AM05 gives Nb3AsP2 [Imm2, No. 44] a density of states N(E) averaged over approximately E_F ± 0.4 eV of 0.288 states/eV per atom.

GGA-PBEsol gives vanadium replacing Ti (site 3 of 4) in Ti4NbAl2C3 (titanium niobium aluminum carbide) [R3m, No. 160] (with 25% vanadium) a density of states N(E) averaged over approximately E_F ± 0.4 eV of 0.405 states/eV per atom.

GGA-PBE predicts that the neutral V_{W} defect in TaWTe4 (tantalum tungsten telluride) [P-6m2, No. 187] (24-atom supercell) has a density of states N(E) averaged over approximately E_F ± 0.4 eV of 0.676 states/eV per atom.

GGA-PBE predicts that the Ni_{Pt} defect in Rh-Pt compound RhPt [R-3m, No. 166] (with 25% nickel) has a density of states N(E) averaged over approximately E_F ± 0.4 eV of 1.570 states/eV per atom, a spin polarization near E_F of -10.75 % and a highest spin moment of any atom of 0.938 μB.

GGA-PBEsol gives the Pb_{Bi} defect in Mg-Ga-Bi compound Mg4GaBi [R-3m, No. 166] (with 14.3% lead) a density of states N(E) averaged over approximately E_F ± 0.4 eV of 0.189 states/eV per atom.

rev-vdW-DF2 predicts that the neutral V_{S} defect (site 2 of 2) in GeSSe [P3m1, No. 156] (24-atom supercell) has a density of states N(E) averaged over approximately E_F ± 0.4 eV of 0.234 states/eV per atom.

r²SCAN gives beta-SrSi2 [I41/amd] a density of states N(E) averaged over approximately E_F ± 0.4 eV of 0.282 states/eV per atom.

r2SCAN+D3(BJ)-ATM+SOC predicts that the neutral V_{S} defect (site 5 of 6) in TaMo3S6Se2 [Pm, No. 6] (24-atom supercell) has a density of states N(E) averaged over approximately E_F ± 0.4 eV of 0.310 states/eV per atom.